Simulation summary

We ran ωB97X-D3(BJ) on the gas-phase reaction CH3C(O)OH + SiF(OSiH3)3 → HF + Si(OSiH3)3(OC(O)(CH3)) (second reactant: a molecular model of a fluoride; surface modeled: silica) and found that its length of the new hydrogen–fluorine bond in the first reaction product is 0.93 angstrom, its BO_Mayer(H–F) of the new bond in product 1 is 0.97, its length of the new silicon–oxygen bond in the second reaction product is 1.68 angstrom, its Mayer bond order (MBO) of the newly formed Si–O bond in the second product is 1.11 and its Si Hirshfeld charge (reaction site, product 2) is 0.62 e.

When the gas-phase TaF5 + SiHCl3 silylation product complex before separation into Ta(SiCl3)F4 and HF (S = 0) is calculated with ωB97X-D3(BJ), the r_H–F (bond formed during the reaction) is 0.98 angstrom and the MBO(H–F) for the bond formed during the reaction is 0.78.

We ran ωB97X-D3(BJ) on the gas-phase reaction HF + SiCl(OSiH3)3 → HCl + SiF(OSiH3)3 (second reactant: a molecular model of a chloride; surface modeled: silica) and found that its bond length r(H–F) (reactant 1, reacting bond) is 0.93 angstrom, its Mayer's bond order for the reacting hydrogen-fluorine bond in the first-listed reactant is 0.97, its separation between the Si and Cl atoms of the second reactant's reacting bond is 2.06 angstrom, its Mayer's bond order for the reacting silicon-chlorine bond in the second-listed reactant is 1.12 and its Hirshfeld atomic charge of Si at the reaction center in reactant 2 is 0.57 e.

We ran ωB97X-D3(BJ) on the reactant complex of the gas-phase reaction MoOF4 + C6H5OH → MoO(OC6H5)F3 + HF (singlet; second reactant: a molecular model of a phenolic hydroxyl; surface modeled: an oxidised carbon mask, or a resist) and found that its r_H–F (bond formed during the reaction) is 2.45 angstrom and its MBO(H–F) for the bond formed during the reaction is 0.00.

We ran ωB97X-D3(BJ) on the product-complex minimum on the gas-phase potential energy surface for the protolysis NbF5 + HI → NbF4I + HF (S = 0) and found that its r_H–F (bond formed during the reaction) is 0.95 angstrom and its MBO(H–F) for the bond formed during the reaction is 0.88.

We ran ωB97X-D3(BJ) on the pre-reaction complex for the gas-phase reaction MoOF4 + Si(NH2)(OSiH3)3 → MoO(NHSi(OSiH3)3)F3 + HF (singlet; second reactant: a molecular model of an amino group on oxide; surface modeled: silicon oxynitride) and found that its r_H–F (bond formed during the reaction) is 2.58 angstrom and its MBO(H–F) for the bond formed during the reaction is 0.00.

We ran ωB97X-D3(BJ) on the gas-phase reaction CH3CH2SH + SiF(OSiH3)3 → HF + Si(OSiH3)3(SCH2CH3) (second reactant: a molecular model of a fluoride; surface modeled: silica) and found that its length of the new hydrogen–fluorine bond in the first reaction product is 0.93 angstrom, its BO_Mayer(H–F) of the new bond in product 1 is 0.97, its length of the new silicon–sulfur bond in the second reaction product is 2.11 angstrom, its Mayer bond order (MBO) of the newly formed Si–S bond in the second product is 1.16 and its Si Hirshfeld charge (reaction site, product 2) is 0.52 e.

We ran ωB97X-D3(BJ) on the transition state of the gas-phase reaction HF + SiH(OSiH3)3 → H2 + SiF(OSiH3)3 (singlet path; second reactant: a molecular model of a hydride; surface modeled: silica) and found that its interatomic distance R(H-F) of the cleaving bond is 1.24 angstrom, its Mayer bond order (MBO) of the H–F bond being broken is 0.30, its interatomic distance R(Si-H) of the cleaving bond is 1.69 angstrom, its Mayer bond order (MBO) of the Si–H bond being broken is 0.47, its incipient H–H bond length is 0.94 angstrom and its MBO(H–H) for the bond being formed is 0.48.

We ran ωB97X-D3(BJ) on the transition state for WF6 + Si(OH)2(OSiH3)2 → W(OSi(OH)(OSiH3)2)F5 + HF in the gas phase (singlet path; second reactant: a molecular model of a geminal silanol; surface modeled: silica) and found that its r_H–F (forming bond) is 1.08 angstrom and its BO_Mayer(H–F) of the forming bond is 0.59.

When the TS of the protolysis GaF3(g) + HCOOH(g) → Ga(HCOO)F2(g) + HF(g) (along the singlet reaction coordinate) is calculated with ωB97X-D3(BJ), the r_H–F (forming bond) is 0.95 angstrom and the BO_Mayer(H–F) of the forming bond is 0.88.

When the transition state of the gas-phase protolysis WF6 + CH3CH(CH3)OH → W(CH3CH(CH3)O)F5 + HF (singlet path) is calculated with ωB97X-D3(BJ), the r_H–F (forming bond) is 1.08 angstrom and the BO_Mayer(H–F) of the forming bond is 0.59.

We ran ωB97X-D3(BJ) on the transition state of the gas-phase protolysis IrF6 + HCl → IrClF5 + HF (quartet path, step 2 of 2) and found that its r_H–F (bond formed during the reaction) is 0.95 angstrom and its MBO(H–F) for the bond formed during the reaction is 0.88.

When the transition state of the gas-phase silylation TaF5 + SiH4 → Ta(SiH3)F4 + HF (singlet path) is calculated with ωB97X-D3(BJ), the r_H–F (forming bond) is 0.98 angstrom and the BO_Mayer(H–F) of the forming bond is 0.79.

We ran ωB97X-D3(BJ) on the saddle point of the gas-phase MoF6 + CH3CH(CH3)OH → Mo(CH3CH(CH3)O)F5 + HF protolysis step (along the singlet reaction coordinate) and found that its r_H–F (forming bond) is 1.09 angstrom and its BO_Mayer(H–F) of the forming bond is 0.58.

We ran ωB97X-D3(BJ) on the reactant complex of the gas-phase reaction HF + Si(NH2)3 → H + SiF(NH2)3 (doublet; second reactant: a molecular model of a K centre, which is a threefold Si with an unpaired electron; surface modeled: silicon nitride) and found that its H-F bond length (bond that breaks during the reaction) is 0.98 angstrom, its Mayer bond order of the reaction's scissile H–F bond is 0.84, its r_Si–F (bond formed during the reaction) is 3.51 angstrom and its MBO(Si–F) for the bond formed during the reaction is 0.00.